Calculated properties

SevenNet-0 (machine-learned potential) run on ordered Ge₀.₂₅Si₀.₇₅ [Imm2], +1.5% biaxial strain in the (010) plane finished: softest optical mode frequency at q = 0 (negative if unstable) = 93.20 cm^-1
DFT-LDA run on platinum disulfide [P3̄m1], +1% biaxial strain in the (0001) plane finished: softest optical mode frequency at q = 0 (negative if unstable) = 290.5 cm^-1
DFT (PBE) run on Al₂NP [P3m1], at 20 GPa finished: softest optical mode frequency at q = 0 (negative if unstable) = 27.45 cm^-1
MACE-MPA-0 (machine-learned potential) run on ordered ZnSe₀.₅Te₀.₅ [P3m1], +3% shear strain between [1-100] and [0001] finished: softest optical mode frequency at q = 0 (negative if unstable) = 45.89 cm^-1
PET-OMat-S (machine-learned potential) run on Cu2KSe2 [I4/mmm] finished: softest optical mode frequency at q = 0 (negative if unstable) = 58.28 cm^-1
DFT (PBEsol) run on ordered AlSe₀.₅S₀.₅, nanosheet, +1% biaxial strain in its plane finished: softest optical mode frequency at q = 0 (negative if unstable) = 70.11 cm^-1
DFT (r2SCAN) run on ZrSSe, nanosheet finished: softest optical mode frequency at q = 0 (negative if unstable) = 59.51 cm^-1
MACE-MPA-0 (machine-learned potential) run on SrPbSn₂O₆ [Pmm2] finished: softest optical mode frequency at q = 0 (negative if unstable) = 51.21 cm^-1
MACE-MPA-0 (machine-learned potential) run on TaPBr, nanosheet finished: softest optical mode frequency at q = 0 (negative if unstable) = 112.3 cm^-1
PET-MAD-S 1.6 (machine-learned potential) run on AgSn₃ [Pm3̄m] finished: softest optical mode frequency at q = 0 (negative if unstable) = -33.21 cm^-1
DFT (PBE) run on MgCd2 [Fd-3m] finished: softest optical mode frequency at q = 0 (negative if unstable) = -36.94 cm^-1
Stillinger-Weber (force field) run on Hg4Se3Te [P3m1] finished: softest optical mode frequency at q = 0 (negative if unstable) = 28.94 cm^-1